DFT results

Zr2PdAuCu2In2 [P-4m2] by DFT-PBEsol → electron-phonon resistivity at 300 K 20.8 μΩ-cm
RuPt3 [Pmmm] by DFT-PBEsol → electron-phonon resistivity at 300 K 12.6 μΩ-cm